1. α-cristobalite SiO2 cut along the (101) plane and hydroxylated to 4.9 Q³ Si–OH groups per nm², etch step (*O)3SnF + H2O(g) → (*O)2SnF(OH)···*OH (H2O adding across the Sn-O back bond; Sn in place of the reacting Si atom), 1.63 nm² slab model: r2SCAN+rVV10 (remark: charges from the smooth valence density) transition-state Bader charge summed over all atoms of the incoming gas 0.08 e, combined Bader charge of the atoms originally in the gas phase, with the products still adsorbed 0.12 e